r2SCAN+rVV10, averaged at 300 K run on rhombohedral Pb1 S4 Sb2 (R-3m) finished: average hole effective mass = 0.75 m_e
r2SCAN run on NaLuGe (F-43m) finished: E_form = -0.40 eV per atom